Simulation summary

With r2SCAN, we obtain for the strontium tin silicide SrSn2Si2 (space group P-3m1, No. 164) (in the unit cell of SrAl2Si2) a density of states within about 0.2 eV of the Fermi level of 0.398 states/eV per atom.

Calculations on ordered PbHf0.5Ti0.5O3 (space group P4/mmm, No. 123) (external pressure of 1.5 GPa) with PBEsol yield a change in volume of -0.795 %.

Calculations on the lanthanum lutetium aluminum oxide LaLuAl2O6 (space group R32, No. 155) with PBE yield a hole mass (harmonic mean over directions) of 0.934 m_e.

With PBEsol, we obtain for the zirconium molybdenum oxide ZrMoO6 (space group Pmm2, No. 25) (biaxial ε∥ = -3%, (100) plane) (remark: doubtful) an energy relative to the unstrained cell of 24.20 meV/atom.

Calculations on the niobium indium carbide Nb4InC3 (space group P6_3/mmc, No. 194) (under uniaxial strain of +1.6% in the [0001] direction, other dimensions fixed) with SevenNet-l3i5 (machine-learned potential) yield an energy relative to the unstrained cell of 3.901 meV/atom and a uniaxial stress, positive in tension of 5.575 GPa.

Calculations on simple cubic germanium with r2SCAN yield an elastic constant C44 of 17.25 GPa, a Poisson's ratio (Hill average) of 0.332, a longitudinal speed of sound in a polycrystal of 4.400 km/s, a transverse speed of sound in a polycrystal of 2.205 km/s and an elastic Debye temperature of 275.4 K. In experiments on Ge (Fd-3m), the Poisson's ratio is 0.28, the longitudinal speed of sound is 5400 m/s, the transverse speed of sound is 3.1 km/s (293 K) and the Debye temperature is 374 K.

Calculations on the Pt-Cu compound PtCu3 (space group C2/m, No. 12) (biaxial ε∥ = -0.75%, (100) plane) with r2SCAN yield a longest distance from Cu to its first shell of neighbours of 2.712 Å and a strain normal to the (100) plane of 0.630 %.

Calculations on the gallium aluminum arsenide GaAl2As3 (space group P3m1, No. 156) (-0.8% uniaxial deformation along [1-100]) with MS2 (remark: doubtful) yield a mean electron effective mass of 0.11 electron masses.

With SCAN, we obtain for the Hf-Ir-Ag-Sn compound Hf2IrAgSn2 (space group R3m, No. 160) a mean electron effective mass of 0.45 electron masses.

With MACE-MPA-0 (machine-learned potential), we obtain for the Co-Fe compound CoFe3 (space group P4/mmm, No. 123) (biaxial ε∥ = +1.5%, (001) plane) a volume of 12 Å³ per atom.

With AM05, we obtain for Au3Sn (space group P-6m2) (at 2.5 GPa) a density of states within about 0.2 eV of the Fermi level of 0.313 states/eV per atom and a mean Fermi velocity of 11.39 10⁵ m/s.

With PBE0@PBE, we obtain for GeSiN2O (space group Cc, No. 9) (biaxial ε∥ = -1.5%, (001) plane) a computed smallest direct gap of 6.187 eV.

Calculations on chalcopyrite CGSe with PBEsol yield an elastic constant C44 of 40.93 GPa, a Poisson's ratio (Hill average) of 0.317, a longitudinal speed of sound in a polycrystal of 4.479 km/s, a transverse speed of sound in a polycrystal of 2.320 km/s and an elastic Debye temperature of 277.1 K. Measurements on it find a Debye temperature of 275 K (chalcopyrite).

Calculations on zirconium disulphide (space group P2_1/c, No. 14) with GFN1-xTB (tight binding) yield an energy relative to the Fm-3m structure of -81.25 meV/atom.

Calculations on rock-salt lanthanum monoarsenide (external pressure of 4 GPa) with WC (remark: doubtful) yield a density of states within about 0.2 eV of the Fermi level of 0.128 states/eV per atom.

Calculations on AlBAs2 (space group Cm, No. 8) with PBE yield a volume of 19 Å³ per atom.

Calculations on alpha-sodium aluminum dioxide (biaxial ε∥ = -2.4%, (0001) plane) with PBEsol yield a mean electron effective mass of 0.40 electron masses.

With PBE+D3(BJ), we obtain for Zn2SbI (space group P3m1, No. 156) (remark: without LO-TO splitting) a highest zone-center phonon frequency of 208 cm⁻¹.

With PBEsol, we obtain for the Ta-V-W compound TaVW2 (space group Pmmm, No. 47) a volume of 15 Å³ per atom.

Calculations on hcp scandium (external pressure of 1.5 GPa) with PBE yield a lattice constant a of 3.292 Å, a lattice constant c of 5.115 Å, a density of 3.110 g/cm³, a mean distance to the nearest neighbour of 3.186 Å, a shortest distance from Sc to its first shell of neighbours of 3.186 Å and a longest distance from Sc to its first shell of neighbours of 3.292 Å. As measured, Sc (hexagonal close packed, P63/mmc) at ambient pressure has a = 3.309, c = 5.268 Å (298 K, average of several determinations). As measured, Sc (α, P63/mmc) at ambient pressure has a density of 2.99 g/cm³ (293 K).

Calculations on Mn2P (space group P-62m) (no spin) with PBEsol yield an energy relative to the ferromagnetic start of 75.01 meV per Mn atom.

With PBE, we obtain for HfSi3O8 (space group P2, No. 3) (+1.5% biaxial strain in (001), no Poisson relaxation) a mean electron effective mass of 0.46 electron masses.

With PBEsol, we obtain for InAlPSb (space group R3m) (-1.2% biaxial strain in the (0001) plane) an energy relative to the unstrained cell of 2.671 meV/atom and a mean in-plane stress, positive in tension of -1.270 GPa.

With AM05, we obtain for the thallium lithium copper oxide TlLi2CuO2 (space group I4mm, No. 107) a formation energy of -1.2 eV per atom.